Computed values

Within PET-MAD-S 1.6 (machine-learned potential), L10 PdPt is found to have a V/N of 15.1 Å^3/atom.
Within r2SCAN+D3(BJ), Bi$_4$Sb$_2$Te$_9$ (space group No. 12) is found to have a V/N of 34.5 Å^3/atom.